First-principles data

crystal; case; theory; remark; segregation energy at the most stable site, relative to a substitutional site in bulk WSi2 (negative = favorable segregation) [eV]
S substituting for W at the (114)[1-10] symmetric tilt grain boundary in C11b WSi2; one solute atom per 0.82 nm²; PBEsol; "not checked against measurements; the solute relaxes over 1 Å off that site"; -2.10